1. hexagonal K5NaSe3 (P-62m): SevenNet-0 (machine-learned potential) formation energy -0.98 eV/atom
2. In4GaAsSb4 (R-3m): DFT-LDA formation energy -0.01 eV/atom